Simulation summary

## WRbN₂F [P4/mmm], neutral Rb vacancy (VRb), 30-site supercell, all Δμ = 0 relative to the elemental phases
PBEsol results
remark: doubtful: it includes the strain energy of another functional's geometry
formation enthalpy: 2.87 eV